Simulation summary

When SiHBr(ads) → SiH(ads) + Br(ads) on C54-TiSi2(131) (Si/Ti termination, a < b < c) is calculated with rev-vdW-DF2 (remark: this method missed its lab check), the activation energy (Ea) relative to the adsorbed reactant state is 0.04 eV.
When gaseous Ru(PhEt) (name: (ethylbenzene)ruthenium) is calculated with binary-encounter-Bethe (BEB) theory on Hartree-Fock orbitals with an ωB97M-V threshold (remark: not checked against measurements; Hartree-Fock's electronic state may differ from DFT's), the maximum total electron-impact ionization cross section is 25.4 Å² and the electron energy E_max at peak ionization cross section is 72 eV.
When gaseous IrF2(NH2)⁺ (doublet, cation of: amidodifluoroiridium) is calculated with B2GP-PLYP-D3(BJ)//ωB97X-D3(BJ) (remark: spin-contaminated), the electronic spin-state splitting E_quartet − E_doublet is 0.65 eV.
We ran HSE06-D3(BJ)//r2SCAN+rVV10 on the etch step (*Si)2(*SiCl)SiCl → the surface without it + SiCl2(g) (SiCl2 leaving, with its neighbour's Cl; biaxially strained by -2%) on Si(100)-2×1 with the dangling bond of every dimer atom saturated by one Cl (simulation box with 1.14 nm² in-plane area) (remark: r2SCAN+rVV10 missed its lab check on desorption; for the first to leave a perfect terrace) and found that its ΔE for the reaction giving separated products is 5.45 eV.
We ran PBEsol on rescaled r2SCAN geometries on a free-standing 0.72 nm thick (100) film of NiAl in Pm-3m (5 atomic layers, both faces Al-terminated, with 6.1 F atoms/nm² adsorbed in an ordered layer on the top face, 300 K, current along [010]) (remark: not checked against measurements; for the clean film: a slightly lower magnetic state may exist) and found that its fraction of the adsorbate-free film's ballistic conductance along the same lattice direction is 0.635.
We ran scalar-relativistic r2SCAN on an isolated neutral P–Sr atom pair (b = 0 trajectory on the lowest electronic state found, as a function of relative translational energy) (remark: not checked against measurements) and found that its r_min at 1 eV is 1.967 Å, its r_min at 3 eV is 1.837 Å, its r_min at 10 eV is 1.600 Å, its r_min at 30 eV is 1.332 Å, its r_min at 100 eV is 1.043 Å and its r_min at 300 eV is 0.766 Å.
When the S atom occupying a grain-boundary interstice in hcp Ru, asymmetric 70° boundary, (10 -6 -4 1)/(8 -6 -2 -9) (rank 11 among 76 sites, lowest MLIP energy first, solute density 0.99 nm⁻²) is calculated with PBEsol + Landauer transport (remark: the same calculation in r2SCAN missed its lab check on pure metals' clean boundaries), the additional specific resistance due to the solute is 0.060 fΩ m², the specific resistance is 0.822 fΩ m², the average electron reflection coefficient, incident from the (10 -6 -4 1) grain is 53.5 %, the average electron reflection coefficient, incident from the (8 -6 -2 -9) grain is 59.2 % and the Landauer conductance per unit area is 0.6855 ×10¹⁵ S/m².
We ran r2SCAN+rVV10//rev-vdW-DF2 on Al(CH3CH(CH2)CH3)2Br adsorbed on the Al-terminated Al3Ti(110) surface (remark: the same calculation in rev-vdW-DF2 missed its lab check on binding energies; some starts fell apart, so it may be short-lived) and found that its harmonic Gibbs free energy of adsorption at 10 Pa and 200 °C is -0.04 eV, its harmonic Gibbs free energy of adsorption at 10 Pa and 300 °C is 0.26 eV and its harmonic Gibbs free energy of adsorption at 10 Pa and 400 °C is 0.56 eV.